Computed values

When Mo1 N6 Sc5 [C2/m] is calculated with HSE06, the electron mass in the lightest direction is 0.20 m_e, the electron mass in the heaviest direction is 0.54 m_e, the electron density of states mass is 0.45 m_e, the effective density of conduction states at 300 K is 7.5e+18 per cm³, the hole mass is 1.5 m_e and the hole mass in the lightest direction is 1.1 m_e.
When Ni1 S4 V2 [C2/m] is calculated with HSE06, the electron mass in the lightest direction is 1.0 m_e, the electron mass in the heaviest direction is 5.0 m_e, the electron density of states mass is 3.2 m_e, the effective density of conduction states at 300 K is 1.5e+20 per cm³, the hole mass is 1.0 m_e and the hole mass in the lightest direction is 0.77 m_e.
We ran HSE06 on Rb3 Te6 U2 Y1 [C2/m] and found that its electron mass in the lightest direction is 0.37 m_e, its electron mass in the heaviest direction is 0.70 m_e, its electron density of states mass is 0.77 m_e, its effective density of conduction states at 300 K is 1.7e+19 per cm³, its hole mass is 5.1 m_e and its hole mass in the lightest direction is 3.4 m_e.
We ran HSE06 + spin-orbit coupling on Bi4 Se3 Te3 [R3m] and found that its electron mass in the lightest direction is 0.21 m_e, its electron mass in the heaviest direction is 2.2 m_e, its electron density of states mass is 0.44 m_e, its effective density of conduction states at 300 K is 7.4e+18 per cm³, its hole mass is 0.40 m_e and its hole mass in the lightest direction is 0.30 m_e.
When As1 Ca1 [P-62m] is calculated with HSE06 + spin-orbit coupling, the electron mass in the lightest direction is 0.068 m_e, the electron mass in the heaviest direction is 2.1 m_e, the electron density of states mass is 0.59 m_e, the effective density of conduction states at 300 K is 1.1e+19 per cm³, the hole mass is 0.46 m_e and the hole mass in the lightest direction is 0.37 m_e.
We ran HSE06 on Ir1 Ni1 O6 Sr3 [R-3c] and found that its electron mass in the lightest direction is 9.6 m_e, its electron mass in the heaviest direction is 13 m_e, its electron density of states mass is 7.0 m_e, its effective density of conduction states at 300 K is 4.7e+20 per cm³, its hole mass is 2.1 m_e and its hole mass in the lightest direction is 1.2 m_e.
When stannite copper cadmium tin selenide [I-42m] is calculated with HSE06 + spin-orbit coupling, the electron mass in the lightest direction is 0.082 m_e, the electron mass in the heaviest direction is 0.094 m_e, the electron density of states mass is 0.080 m_e, the effective density of conduction states at 300 K is 5.7e+17 per cm³, the hole mass is 0.71 m_e and the hole mass in the lightest direction is 0.69 m_e.
When Bi2 S2 Te1 [R3m] is calculated with HSE06 + spin-orbit coupling, the electron mass in the lightest direction is 0.18 m_e, the electron mass in the heaviest direction is 0.52 m_e, the electron density of states mass is 0.28 m_e, the effective density of conduction states at 300 K is 3.7e+18 per cm³, the hole mass is 0.58 m_e and the hole mass in the lightest direction is 0.48 m_e.
When Ag2CdGeO4 [I-4] is calculated with HSE06 + spin-orbit coupling, the electron mass in the lightest direction is 0.27 m_e, the electron mass in the heaviest direction is 0.31 m_e, the electron density of states mass is 0.28 m_e, the effective density of conduction states at 300 K is 3.7e+18 per cm³, the hole mass is 1.2 m_e and the hole mass in the lightest direction is 0.85 m_e.
When Ag1 Hg2 In1 Se4 [Cm] is calculated with HSE06 + spin-orbit coupling, the electron mass in the lightest direction is 0.054 m_e, the electron mass in the heaviest direction is 0.078 m_e, the electron density of states mass is 0.054 m_e, the effective density of conduction states at 300 K is 3.1e+17 per cm³, the hole mass is 0.41 m_e and the hole mass in the lightest direction is 0.17 m_e.
We ran HSE06 + spin-orbit coupling on As2 Ba1 Ga2 [P2_1/c] and found that its electron mass in the lightest direction is 0.25 m_e, its electron mass in the heaviest direction is 0.91 m_e, its electron density of states mass is 1.3 m_e, its effective density of conduction states at 300 K is 3.9e+19 per cm³, its hole mass is 0.61 m_e and its hole mass in the lightest direction is 0.45 m_e.
We ran HSE06 on VMo2S4 [C2/m] and found that its electron mass in the lightest direction is 0.42 m_e, its electron mass in the heaviest direction is 7.1 m_e, its electron density of states mass is 2.2 m_e, its effective density of conduction states at 300 K is 8e+19 per cm³, its hole mass is 2.0 m_e and its hole mass in the lightest direction is 1.2 m_e.
We ran HSE06 on Sr2Ru7O18 [P-1] and found that its electron mass in the lightest direction is 3.5 m_e, its electron mass in the heaviest direction is 6.5 m_e, its electron density of states mass is 5.3 m_e, its effective density of conduction states at 300 K is 3.1e+20 per cm³, its hole mass is 7.6 m_e and its hole mass in the lightest direction is 3.5 m_e.
When Cu2 Ge1 S1 Te3 Zn1 [Cm] is calculated with HSE06 + spin-orbit coupling, the electron mass in the lightest direction is 0.21 m_e, the electron mass in the heaviest direction is 0.31 m_e, the electron density of states mass is 0.24 m_e, the effective density of conduction states at 300 K is 3e+18 per cm³, the hole mass is 0.37 m_e and the hole mass in the lightest direction is 0.18 m_e.
When Ba2Nb15O32 [R-3] is calculated with HSE06, the electron mass in the lightest direction is 1.4 m_e, the electron mass in the heaviest direction is 3.1 m_e, the electron density of states mass is 2.4 m_e, the effective density of conduction states at 300 K is 9.4e+19 per cm³, the hole mass is 1.1 m_e and the hole mass in the lightest direction is 0.65 m_e.
When Bi2 Ge1 Se4 [R-3m] is calculated with HSE06 + spin-orbit coupling, the electron mass in the lightest direction is 0.12 m_e, the electron mass in the heaviest direction is 0.54 m_e, the electron density of states mass is 0.17 m_e, the effective density of conduction states at 300 K is 1.7e+18 per cm³, the hole mass is 0.24 m_e and the hole mass in the lightest direction is 0.18 m_e.